compound	space group	system	method	remark	result
rutile titanium(IV) oxide	P4_2/mnm, no. 136	palladium replacing titanium (Pd_Ti), N↑ − N↓ equivalent to 1 μB at q = +1 and 0 μB at q = 0	DD-r2SCAN	the same atoms are lower as another defect; depends on the cell's size; the host also self-traps holes; such values missed their lab check	vertical optical ionization energy, hole to the valence band, initial charge state +1 1.42 eV
a C dangling bond (backed by three C, a C on a Si site of the top layer) with added CH3 near the interface of SiO2 on the polar faces of 4H-SiC (model 4)	-	1.1 Å into the 4H-SiC from interface 1, the Si face, (0001), of 4H-SiC against SiO2	r2SCAN	one site in one model; shallow levels aren't counted; a lower structure may be missing; its depth differs with its charge	equilibrium defect charge for any Fermi-level position in the band gap of 4H-SiC 0.00 e
α-cristobalite SiO2(101) slab with 4.9 single Si–OH groups per square nanometer of surface	-	reaction O-AlMe2* + tBuOH → O-AlMe(OtBu)* + CH4 (co-reactant's ligand exchange; following O-H* + AlMe3 → O-AlMe2* + CH4; the grafted Al is bonded to one O and one OH of the surface), lateral cell size 1.63 nm²	HSE06-D3(BJ)//r2SCAN+rVV10	r2SCAN+rVV10 missed its lab check on barriers	barrier height ΔE‡ referenced to the adsorbed reactant state 0.90 eV; ΔE‡ relative to separated reactants -0.25 eV; E(TS) − E(adsorbed products) 1.17 eV
gas-phase reaction of the precursor Rh(hfac)(CO)2 with the co-reactant NH3, giving RhH(hfac)(NH2)(CO)2 by oxidative addition	-	hfac: hexafluoroacetylacetonate	transition-state theory with Eckart tunneling on ωB97M-V//ωB97X-D3(BJ)	this method missed its lab check on rates; may be far slower at low pressure	log10 of the high-pressure-limit rate constant (cm³ molecule⁻¹ s⁻¹) at 100 °C -36.5; log10 of the high-pressure-limit rate constant (cm³ molecule⁻¹ s⁻¹) at 200 °C -31.6; log10 of the high-pressure-limit rate constant (cm³ molecule⁻¹ s⁻¹) at 300 °C -28.4; log10 of the high-pressure-limit rate constant (cm³ molecule⁻¹ s⁻¹) at 400 °C -26.0
C	Fd-3m	O on C's site next to O on C's site, charge -1, spin 1/2, about Cs symmetry, nucleus: O with 2 C at 1.37 Å, part of the defect, 2.61 Å from the atom with the most spin	DD-PBE0 on HSE06 geometries	-	isotropic ¹⁷O hyperfine constant A_iso 7.41 MHz; axial component of the ¹⁷O hyperfine tensor, (A∥ − A_iso)/2 -5.78 MHz; nuclear quadrupole coupling constant of ¹⁷O -13.5 MHz; local spin population from Voronoi analysis 0.026 electrons
reaction SiN(CH3)2* → N(CH3)2* + Si* on Ru/Si-terminated CsCl-type RuSi(110) precovered with 6.2 C per nm²	-	lateral cell area: 0.97 nm²	harmonic transition-state theory on optB88-vdW//rev-vdW-DF2	the same calculation in rev-vdW-DF2 missed its lab check on clean surfaces' barriers; the surface itself rearranges; the saddle has no imaginary mode on a rigid slab; the layer rearranges into a higher form than its reference, and a lower one may exist; may include a further rebuilding of the surface; the barrier may be too low, as DFT didn't follow the whole path; the saddle is mainly another motion than the bond's breaking	log₁₀(k_−1/s⁻¹), reverse step, per site with θ = 1 for each reacting adsorbate, T = 300 °C -2.0
zircon-type hafnium(IV) silicate	-	germanium replacing hafnium (Ge_Hf), +1 charge state, S = 1/2, symmetry close to C1	HSE06	-	spin population summed over all Ge atoms 0.00 electrons; spin population summed over all Hf atoms -0.01 electrons; spin population summed over all O atoms 1.03 electrons; spin population summed over all Si atoms -0.01 electrons
Si2H6 on Ni/Si-terminated NiSi(111) + 1.3 iPr-amd/nm² precoverage	-	1.54 nm² cell, iPr-amd: N,N'-diisopropylacetamidinate	rev-vdW-DF2	an adsorbed state may be short-lived	max. Si-H bond length (adsorbate) 1.50 angstrom; d(Si–Si) in the adsorbate 2.35 angstrom